Computed values

Crystal & Symmetry & Case & Method & Remark & Result \\
\hline
amorphous SiO$_{2}$ with a surface F coverage of 4.1 nm⁻² & - & etch step (*O)2SiF2 + HF(g) → (*O)SiF3 + *OH (HF breaking the Si-O back bond; once the site has reacted with 1 HF), at the Si that starts bonded to F at 1.56, F at 1.57, O at 1.60 and O at 1.60 Å, whose 1.60 Å bond breaks, 1.45 nm² cell & HSE06-D3(BJ)//r²SCAN+rVV10 & not checked against measurements; one patch of a glass that a learned potential made; one site of one small amorphous model; the surface is metastable, as it has a lower form & adsorption energy before reaction (negative if bound) -0.31 eV; reaction energy (from the separated reactants to the product) -0.33 eV; reaction energy (from the separated reactants to the product, at the best site found) -0.60 eV \\
monoclinic HfO2 & P21/c & vacancy of O next to a vacancy of O, on the O site with 4 Hf neighbours at a mean 2.20 Å and the O site with 4 Hf neighbours at a mean 2.20 Å, net spin 0 μB at charge -2 and 1 μB at charge -3 & hybrid DFT (HSE06) & the spin is unsure & mass-weighted displacement ΔQ between the charge states (-2/-3) 1.61 amu^½ Å; largest displacement of an atom between the charge states (-2/-3) 0.05 Å \\